F5 Li2 Mn1 in C2/c, #15, -1% uniaxial strain along [010] | PBEsol+U (remark: not the ground state) | net moment 0.5 μB per atom
ordered Sn0.75Ge0.25Te in R3m, #160 | HSE06@PBE | computed smallest direct gap 0.194 eV
Mo2 W5 in Fmmm, #69, -3% biaxial strain in the (001) plane | PBE | lattice constant a 3.083 Å | lattice constant b 4.359 Å | lattice constant c 32.28 Å | density 17.02 g/cm³ | mean distance to the nearest neighbour 2.669 Å | shortest distance from Mo to its first shell of neighbours 2.669 Å
Pb4SnS5 in I4/mmm, at 4 GPa | PBE | lattice constant a 4.134 Å | lattice constant c 29.23 Å | density 7.364 g/cm³ | mean distance to the nearest neighbour 2.898 Å | shortest distance from Pb to its first shell of neighbours 2.909 Å | longest distance from Pb to its first shell of neighbours 2.979 Å
C1 Si6 Sn5 in Cm, #8, -2.4% uniaxial strain along [100] | PBE | volume 22 Å³ per atom
ordered Mg0.25Cd0.25Zn0.5O in P3m1, #156, -2.25% biaxial strain in the (0001) plane | MACE-MPA-0 (machine-learned potential) | volume 13 Å³ per atom
Al1 Fe1 La2 O6 in P4/mmm, #123, at 3 GPa | PBEsol | volume 11 Å³ per atom
MgSn3Cd2O6 in P4mm, at 3 GPa | PBE+D3(BJ) (remark: doubtful: the gap is so narrow that the bands may be inverted) | mean electron mass 1.26 electron masses
rock-salt TlBr in Fm-3m | PET-OMAD-S (machine-learned potential) (remark: without LO-TO splitting) | top optical phonon 60 cm⁻¹ [lab value: TlBr (Pm-3m): zone-centre TO phonon 43 cm⁻¹ (infrared reflectivity oscillator fit)]
Si6C5Ge in P3m1 | PBE | computed band gap 0.0 eV
Hf3 O8 W1 in P-4m2, #115 | r²SCAN (remark: doubtful: it includes the strain energy of another functional's geometry) | energy of formation -3.3 eV per atom
ordered ZnS0.6Te0.4 in C2, #5, +2% uniaxial strain along [010] | PBEsol | computed band gap 1.4 eV